We ran HSE06 on silver-site copper (6-fold site) in LaAg5 (P6/mmm) (substitution level 1/30) and found that its substitution energy is 0.2 eV. We ran MS1 on platinum-site nickel in LaPtPdIn (P-6m2) (substitution level 1/8) (remark: doubtful: it includes the strain energy of another functional's geometry) and found that its substitution energy is 1.3 eV. We ran r2SCAN+D3(BJ) on aluminum-site boron in In7AlAs3Sb5 (P3m1) (substitution level 1/4) (remark: doubtful: it includes the strain energy of another functional's geometry) and found that its substitution energy is 3.5 eV. When rhodium-site platinum in Y2IrRh (P4/mmm) (substitution level 1/8) is calculated with HSE06, the substitution energy is -0.5 eV.